Q: What does r2SCAN ΔSCF on r2SCAN+rVV10 geometries give for a Sn atom (bonded to 4 N) of intact adsorbed Sn(NMe2)4 on α-cristobalite SiO$_2$(101) at a surface fluorine coverage of 4.9 nm⁻² (θ = 0.61 nm⁻²) (remark: its lab check passed, but had no case like this; its calibration, in a metal, may not carry over)?
A: The core-level Sn 3d5/2 binding energy (from the vacuum level of the adsorbate-free surface, calibrated to one measured line) is 492.69 eV.